Simulation summary

## Heusler Co2FeGe [Fm-3m], (110) surface
r²SCAN results
specific surface energy: 1.99 J/m²

## BaLaInSiO6 [F-43m]
HSE06 results
theoretical energy band gap: 4.55 eV

## NaGaGeSe<sub>4</sub> [No. 82]
r2SCAN+rVV10 results
mean atomic volume: 26.5 Å³/atom

## KAgMgSnO4 [P21/c]
r2SCAN+rVV10 results
modulus of elasticity in shear: 43 GPa
elastic modulus: 114 GPa

## Ga<sub>4</sub>O<sub>5</sub>F<sub>2</sub> [No. 12]
rev-vdW-DF2 results
mean atomic volume: 10.9 Å³/atom

## ThNi3 [Immm]
r2SCAN+rVV10 results
remark: the magnetic order is undecided
highest magnetic moment on any atom: 0.24 Bohr magnetons
magnetization: 0.06 T
absolute spin polarisation at the Fermi level: 31 %
energetic preference for ferromagnetism over the lowest-lying alternative ordering: 0.0 meV per magnetic atom

## La<sub>10</sub>Al<sub>2</sub>N<sub>5</sub> [No. 123]
GGA-PBEsol results
ΔE<sub>f</sub>: -0.94 eV per atom

## FeNiSb<sub>6</sub> [No. 12]
r²SCAN results
bulk modulus B<sub>0</sub>: 88 GPa

## apatite-type Ba<sub>5</sub>V<sub>3</sub>O<sub>12</sub>F, (10-11) surface plane
r²SCAN results
specific surface energy: 0.61 J/m²

## LuCuThS<sub>4</sub> [No. 91], (0 0 1) surface plane
r²SCAN results
specific surface energy: 0.57 J/m²

## CuGeSbTe [No. 113]
r2SCAN+rVV10 results
volumetric mass density: 5.95 g/cc
decomposition energy ΔE<sub>d</sub> (compound minus competing phases): 51 meV/atom
atomization energy per atom: 3.38 eV per atom
density of states at the Fermi energy: 0.07 per eV per atom

## BaIrO<sub>3</sub> [No. 62]
a learned potential, on slabs that it relaxed and DFT didn't results
average surface energy of the equilibrium crystal shape from slabs relaxed with a machine-learned potential rather than DFT: 0.86 J/m²
percentage area of the dominant form in the equilibrium habit, from slabs optimised with a machine-learned interatomic potential and not DFT: 46 %
equilibrium morphology flatness from MLFF-optimised slabs without DFT re-optimisation: 1.06
equilibrium crystal shape (ECS) elongation from MLFF-relaxed slabs without DFT relaxation: 2.04
sphericity Ψ of the Wulff construction from slabs optimized with a machine-learned interatomic potential and not with DFT: 0.86

## BeAl2O4 [P-3m1]
a fit to the RPA's screening (on r2SCAN's bands) results
range-separation parameter of the model dielectric function: 1.52 Å⁻¹

## ScGeCl [No. 129]
r2SCAN+rVV10, with faces that a learned potential relaxed and DFT didn't results
E<sub>form</sub> of a 5 nm particle from MLFF-relaxed slabs not re-relaxed in DFT: -1.316 eV per atom

## In<sub>14</sub>CrGe<sub>6</sub>S<sub>28</sub> [No. 2], (1 0 0) surface plane
r²SCAN results
specific surface energy: 0.25 J/m²

## V<sub>2</sub>WRu [No. 225]
GGA-PBEsol results
modulus of elasticity in shear: 126 GPa
elastic modulus: 327 GPa

## LiVSiO<sub>4</sub> [No. 62]
HSE06 results
theoretical energy band gap: 3.00 eV

## Mg<sub>4</sub>ZnO<sub>5</sub> [No. 2]
r²SCAN results
bulk modulus B<sub>0</sub>: 171 GPa

## CrVO<sub>3</sub> [No. 73]
r2SCAN+U results
mean atomic volume: 10.2 Å³/atom

## ScZr3C2 [P-3m1]
r²SCAN results
bulk modulus B<sub>0</sub>: 118 GPa

## Ti<sub>7</sub>Al<sub>3</sub>B<sub>20</sub> [No. 191]
r²SCAN results
ΔE<sub>f</sub>: -0.76 eV per atom

## Co<sub>2</sub>SbTe<sub>2</sub>Se [No. 14]
r²SCAN results
theoretical energy band gap: 0.00 eV

## Li2PtAl2 [R-3m]
r²SCAN results
volumetric mass density: 6.11 g/cc
decomposition energy ΔE<sub>d</sub> (compound minus competing phases): -18 meV/atom
atomization energy per atom: 3.94 eV per atom
density of states at the Fermi energy: 0.24 per eV per atom

## Sc<sub>5</sub>Si<sub>6</sub> [No. 65], (0 1 0) surface plane
r²SCAN results
remark: on the second side of (010), nearest to Sc
DFT-r2SCAN energy of side-by-side CH<sub>4</sub> dissociation products: 0.44 eV

## Lu<sub>3</sub>Bi<sub>5</sub>O<sub>12</sub> [No. 217], (1 1 0) surface plane
r²SCAN results
specific surface energy: 0.64 J/m²

## KBaCuSnSe4 [I222]
r²SCAN results
volumetric mass density: 5.18 g/cc
decomposition energy ΔE<sub>d</sub> (compound minus competing phases): 76 meV/atom
atomization energy per atom: 3.58 eV per atom

## MgZn<sub>2</sub>Be<sub>3</sub>Te<sub>6</sub> [No. 33]
a search for surface states (r2SCAN+rVV10) results
remark: may differ on a face or cut of like energy
theoretical band gap of the surface at the semilocal level: 2.42 eV

## RbCaAs [P4/nmm]
r2SCAN+rVV10 results
theoretical energy band gap: 1.87 eV

## NaPdSn [Pnma]
r²SCAN results
ΔE<sub>f</sub>: -0.44 eV per atom

## Rb2Ag2Cu2TiWS8 [Pma2]
r²SCAN results
volumetric mass density: 4.03 g/cc
decomposition energy ΔE<sub>d</sub> (compound minus competing phases): 70 meV/atom
atomization energy per atom: 4.04 eV per atom
density of states at the Fermi energy: 0.30 per eV per atom

## CuTaS<sub>3</sub> [No. 2], H interstitial (H<sub>i</sub>)
the study of a defect (r2SCAN, against HSE06's band edges) results
defect formation energy (DFE) with E<sub>F</sub> at the center of the band gap, under defect-favoring growth conditions: 0.51 eV

## CuHgPS<sub>4</sub> [No. 33]
r²SCAN results
ΔE<sub>f</sub>: -0.28 eV per atom